{"formula": "C15 yttrium dialuminide(100) slab", "case": "outermost layer a half-occupied layer of Al, subsurface Y", "xc": "r²SCAN", "isotropic surface stress f (tensile positive) [N/m]": 1.7}
{"formula": "Zr9Mo4B(0001) slab", "sg": "P63/mmc", "case": "outermost layer a half-occupied layer of Mo, subsurface 3 Zr", "xc": "r²SCAN", "isotropic surface stress f (tensile positive) [N/m]": 2.6}
{"formula": "D88 Zr5Si3(10-11) slab", "case": "outermost layer a half-occupied layer of Zr, subsurface Si", "xc": "r²SCAN", "isotropic surface stress f (tensile positive) [N/m]": 2.2}
{"formula": "BaMg2P2(103) slab", "sg": "I4/mmm", "case": "outermost layer Mg, subsurface P", "xc": "r²SCAN", "isotropic surface stress f (tensile positive) [N/m]": 1.1}
{"formula": "Sr7Os4O19(001) slab", "sg": "C2/m", "case": "outermost layer Sr, subsurface O", "xc": "r²SCAN", "isotropic surface stress f (tensile positive) [N/m]": 0.6}
{"formula": "Sc5As4Se(010) slab", "sg": "Immm", "case": "outermost layer Sc5As4Se, subsurface Sc5As4Se", "xc": "r²SCAN", "isotropic surface stress f (tensile positive) [N/m]": 1.7}
{"formula": "ScCo6Al5(001) slab", "sg": "Cmmm", "case": "outermost layer a half-occupied layer of ScAl2, subsurface 3 Co", "xc": "r²SCAN", "isotropic surface stress f (tensile positive) [N/m]": 3.0}
{"formula": "EuCuAs(0001) slab", "sg": "P63/mmc", "case": "outermost layer a half-occupied layer of Eu, subsurface CuAs", "xc": "r²SCAN", "isotropic surface stress f (tensile positive) [N/m]": -0.1}
{"formula": "SrPtIn4(010) slab", "sg": "Cmcm", "case": "outermost layer a half-occupied layer of In, subsurface In", "xc": "r²SCAN", "isotropic surface stress f (tensile positive) [N/m]": 0.4}
{"formula": "NpAu2Si2(001) slab", "sg": "I4/mmm", "case": "outermost layer a half-occupied layer of Au, subsurface Si", "xc": "r²SCAN", "isotropic surface stress f (tensile positive) [N/m]": 0.2}
{"formula": "CsP7", "sg": "Pbcm", "case": "(110) surface, ending in 2 Cs over P", "xc": "r2SCAN+rVV10", "isotropic surface stress f (tensile positive) [N/m]": -0.1}
{"formula": "In6SbO12", "sg": "R-3", "case": "(0001) surface, ending in 3 O over 3 O and 3 In", "xc": "r²SCAN", "isotropic surface stress f (tensile positive) [N/m]": 3.0}
{"formula": "yttrium ruthenate(100) slab", "sg": "Fd-3m", "case": "outermost layer a half-occupied layer of Y2Ru2, subsurface O", "xc": "r²SCAN", "isotropic surface stress f (tensile positive) [N/m]": -1.4}
{"formula": "GdCo2Si2", "sg": "I4/mmm", "case": "(103) surface, ending in Co over Si", "xc": "r²SCAN", "isotropic surface stress f (tensile positive) [N/m]": -0.4}
{"formula": "RhH", "sg": "Fm-3m", "case": "(100) surface, ending in RhH over RhH", "xc": "r²SCAN", "isotropic surface stress f (tensile positive) [N/m]": 4.2}
{"formula": "Zr4NbC4", "sg": "I4/m", "case": "(101) surface, ending in Zr over C, Zr and C", "xc": "r²SCAN", "isotropic surface stress f (tensile positive) [N/m]": 0.7}
{"formula": "Ti3C2O(001) slab", "sg": "C2/m", "case": "outermost layer a half-occupied layer of CO2, subsurface 3 Ti", "xc": "r²SCAN", "isotropic surface stress f (tensile positive) [N/m]": -0.7}
{"formula": "BaZn2Sb2(101) slab", "sg": "Pnma", "case": "outermost layer Zn (out of BaZn), subsurface Ba (out of BaZn) and Sb", "xc": "r2SCAN+rVV10", "isotropic surface stress f (tensile positive) [N/m]": 0.3}
{"formula": "CaAgSb(100) slab", "sg": "Pnma", "case": "outermost layer Ca, subsurface Ag", "xc": "r²SCAN", "remark": "The ionisation energy lies outside the usual range, so it may be wrong", "isotropic surface stress f (tensile positive) [N/m]": -0.2}
{"formula": "Bi3PtO7", "sg": "C2221", "case": "(010) surface, ending in half a plane of O over 2 Bi, half a plane of O and 4 O", "xc": "r²SCAN", "isotropic surface stress f (tensile positive) [N/m]": 1.2}
{"formula": "LaAsTe(001) slab", "sg": "Pnma", "case": "outermost layer LaTe, subsurface As", "xc": "r2SCAN+rVV10", "isotropic surface stress f (tensile positive) [N/m]": -0.1}
{"formula": "Ca2Ir2In(001) slab", "sg": "Immm", "case": "outermost layer Ca, subsurface Ir2In", "xc": "r²SCAN", "isotropic surface stress f (tensile positive) [N/m]": 1.5}
{"formula": "Sc5Si3(10-11) slab", "sg": "P63/mcm", "case": "outermost layer a half-occupied layer of Sc, subsurface Si, Sc, ScSi, Sc, Si and 2 Sc", "xc": "r²SCAN", "isotropic surface stress f (tensile positive) [N/m]": 1.1}
{"formula": "AgMgO2(130) slab", "sg": "Cmmm", "case": "outermost layer a half-occupied layer of AgMg, subsurface O", "xc": "r²SCAN", "isotropic surface stress f (tensile positive) [N/m]": 1.1}
{"formula": "ScNi2P2", "sg": "I4/mmm", "case": "(101) surface, ending in P over Ni", "xc": "r²SCAN", "isotropic surface stress f (tensile positive) [N/m]": 1.7}
{"formula": "PtS", "sg": "P42/mmc", "case": "(001) surface, ending in half a plane of Pt over S", "xc": "r²SCAN", "isotropic surface stress f (tensile positive) [N/m]": -1.8}
{"formula": "LaPt2Ge2", "sg": "P21/c", "case": "(001) surface, ending in Pt over LaPtGe", "xc": "r²SCAN", "isotropic surface stress f (tensile positive) [N/m]": 2.4}
{"formula": "In3CrF6(12-32) slab", "sg": "R-3", "case": "outermost layer In, subsurface F (out of InF2), F, InF (out of InF2), 2 F and F", "xc": "r2SCAN+U", "isotropic surface stress f (tensile positive) [N/m]": 0.3}
{"formula": "Zr2PdH2(101) slab", "sg": "I4/mmm", "case": "outermost layer a half-occupied layer of Pd, subsurface H", "xc": "r²SCAN", "isotropic surface stress f (tensile positive) [N/m]": 2.4}
{"formula": "Cu3Se2(100) slab", "sg": "P-421m", "case": "outermost layer a half-occupied layer of Cu, subsurface Cu and Se", "xc": "r²SCAN", "isotropic surface stress f (tensile positive) [N/m]": -0.1}
{"formula": "chromium(IV) oxide(101) slab", "sg": "Pnma", "case": "outermost layer O, subsurface O and CrO", "xc": "r²SCAN", "isotropic surface stress f (tensile positive) [N/m]": 0.4}
{"formula": "CsCl-type RhBe(110) slab", "case": "outermost layer RhBe, subsurface RhBe", "xc": "r²SCAN", "isotropic surface stress f (tensile positive) [N/m]": 2.6}